First-principles data

DFT-LDA predicts that Ca2SnO4 (Pbam) (at 12 GPa) has a calculated lowest direct bandgap of 3.122 eV. In experiments on Ca2SnO4 (Pbam) at ambient pressure, the band gap is 5.05 eV.